Compound	Symmetry	System	Theory	Remark	Result
ordered Hf₀.₅Zr₀.₅O₂	No. 11	(010) surface plane, 5.4-Å-thick slab	DFT (PBE)	-	VBM depth below vacuum 5.49 eV
MgZnTe2	P3m1	-	GLLB-SC	-	calculated lowest direct bandgap 2.063 eV
InGaP2	P3m1	-	r2SCAN+D3(BJ)	-	formation energy per atom -0.39 eV per atom
Sn₂GePb	No. 156	-	DFT-LDA	-	density of states within about 0.2 eV of the Fermi energy 0.218 states/eV per atom; mean Fermi speed 4.090 10⁵ m/s
SnWTe₂Se₂	No. 2	-	LAK	doubtful: it includes the strain energy of another functional's geometry	formation energy per atom -0.06 eV per atom
Cd₅PbSe₃S₂Te	No. 8	-	DFT (PBE)	-	calculated band gap E_g 0.65 eV
WRb₂Cs₂SeO₆	No. 143	-	DFT (PBE)	-	hole effective mass (harmonic mean over directions) 1.030 m_0
Zr₂N	No. 136	(001) surface plane, 4.9-Å-thick slab	r2SCAN+rVV10	-	density of states within about 0.2 eV of the Fermi energy 0.904 states/eV per atom
Ta₂PdS₆	-	2D sheet	DFT-LDA	doubtful	density of states within about 0.4 eV of the Fermi energy 0.124 states/eV per atom
NbTaO₅	No. 31	(100) surface plane, 3.8-Å-thick slab	DFT (PBEsol)	-	conduction band minimum below the vacuum level 3.97 eV
WC-type tungsten mononitride	-	-	r2SCAN meta-GGA	-	density of states within about 0.4 eV of the Fermi energy 0.499 states/eV per atom
In₅AlN₂As₃Sb	No. 1	-	r2SCAN meta-GGA	-	density of states within about 0.4 eV of the Fermi energy 0.078 states/eV per atom
GaNiPdAs	No. 31	(100) surface plane, 7.0-Å-thick slab	DFT (PBEsol)	-	work function Φ 4.75 eV
ZnSnSe₂	No. 160	2D sheet, N = 3 layers	PBE+D3(BJ)	-	avg. NN distance r_NN 2.561 Å; vertical distance between the top and bottom atoms 20.56 Å; mean interlayer d-spacing 7.841 Å
half-Heusler BiPdCe	-	(110) surface plane, 4.9-Å-thick slab	DFT (PBE)	-	avg. NN distance r_NN 2.747 Å; slab thickness between the outermost nuclei 2.651 Å; minimum nearest-neighbour distance 2.665 Å
ordered Hf₀.₈Zr₀.₂N	No. 139	-	MACE-MPA-0 (machine-learned potential)	-	elastic tensor component C44 104.2 GPa; Poisson's ratio from the Hill-averaged bulk and shear moduli 0.300